Simulation summary

| Compound | Space group | Functional | Result | experiment |
|---|---|---|---|---|
| niobium chromium carbide (Nb2Cr4C3) | Amm2, #38 | r2SCAN meta-GGA | ρ_calc 6.44 g/cm^3; energy relative to the most stable decomposition products 221 meV/atom; cohesive energy (E_coh) 5.58 eV per atom; total density of states (TDOS) at E_F 0.36 per eV per atom | - |
| Li2Cr2B4O12H3 | Pc, #7 | r²SCAN+U | ρ_calc 3.50 g/cm^3; energy relative to the most stable decomposition products 73 meV/atom | - |
| In2MoO5 | Cc | r2SCAN meta-GGA | ρ_calc 6.82 g/cm^3; energy relative to the most stable decomposition products 101 meV/atom; cohesive energy (E_coh) 4.93 eV per atom | - |
| tantalum iron boride (TaFeB) | Pnma, #62 | r2SCAN meta-GGA | ρ_calc 12.31 g/cm^3; energy relative to the most stable decomposition products 35 meV/atom; cohesive energy (E_coh) 6.83 eV per atom; total density of states (TDOS) at E_F 0.23 per eV per atom | - |
| cobalt tin antimonide (CoSn3Sb3) | P1, #1 | r²SCAN+rVV10 | ρ_calc 7.09 g/cm^3; cohesive energy (E_coh) 3.31 eV per atom; total density of states (TDOS) at E_F 0.532 per eV per atom | - |
| Co4Mn2SiP | P4/mmm, #123 | r2SCAN meta-GGA | ρ_calc 7.73 g/cm^3; energy relative to the most stable decomposition products 58 meV/atom; cohesive energy (E_coh) 4.60 eV per atom; total density of states (TDOS) at E_F 0.23 per eV per atom | - |
| dithorium triselenide (Th2Se3) | Pnma, #62 | r2SCAN meta-GGA | ρ_calc 8.70 g/cm^3; energy relative to the most stable decomposition products 10 meV/atom; cohesive energy (E_coh) 5.84 eV per atom; total density of states (TDOS) at E_F 0.41 per eV per atom | - |
| Ag2CuPS4 | I-4 | r2SCAN meta-GGA | ρ_calc 4.57 g/cm^3; energy relative to the most stable decomposition products 7 meV/atom; cohesive energy (E_coh) 3.40 eV per atom | - |
| U-Os-Ir compound U2Os3Ir | P63/mmc, #194 | r2SCAN meta-GGA | ρ_calc 19.27 g/cm^3; energy relative to the most stable decomposition products 75 meV/atom; cohesive energy (E_coh) 7.34 eV per atom; total density of states (TDOS) at E_F 1.18 per eV per atom | - |
| Fe3O4 | Imma | r²SCAN+U | ρ_calc 5.11 g/cm^3 | Fe3O4 (magnetite, Fd-3m): density = 5.175 g/cm³ |
| Ca-Ru-Cu compound Ca3RuCu2 | Cmcm, #63 | r2SCAN meta-GGA | ρ_calc 4.05 g/cm^3; energy relative to the most stable decomposition products 35 meV/atom; cohesive energy (E_coh) 3.43 eV per atom; total density of states (TDOS) at E_F 0.44 per eV per atom | - |
| TaPt2B | P-3m1 | r2SCAN meta-GGA | ρ_calc 17.67 g/cm^3; energy relative to the most stable decomposition products 169 meV/atom; cohesive energy (E_coh) 6.93 eV per atom; total density of states (TDOS) at E_F 0.46 per eV per atom | - |